Calculated properties

When NbPtSi (Pnma) is calculated with r2SCAN, the width of the hyperbolic range of photon energy is 0.00 eV, the chroma C* is 4, the lightness L* is 77, the redness a* is -2, the yellowness b* is 4 and the least plasma energy over polarisations is 2.61 eV. When KCaBi (Pnma) is calculated with an optimally tuned hybrid (PBE-based, with a spin-orbit correction), the computed excess of the least direct gap over the band gap, by the optimally tuned hybrid is 0.00 eV. When LiTa(BO<sub>3</sub>)<sub>2</sub> (R-3) is calculated with HSE06, the energy of formation is -2.6 eV/atom. We ran r2SCAN on SbP (R3m) and found that its volume is 24 Å³/atom. When HfZrSe<sub>2</sub>S<sub>4</sub> (Pm) is calculated with r2SCAN+rVV10 (remark: or more), the hole mass in the heaviest direction is 50 mₑ. When ZrTiTlC (P-3m1) is calculated with linear response in PBEsol, the electron-phonon coupling λ is 0.15. When Ti8In4BN3 (P-3m1) is calculated with r2SCAN+rVV10, the highest plasma frequency of any direction is 3.00 eV and the difference between the highest and the lowest plasma frequency is 0.89 eV. When Cs<sub>2</sub>Sn<sub>3</sub>S<sub>6</sub> (C2/m) is calculated with r2SCAN, the computed least direct gap is 1.03 eV.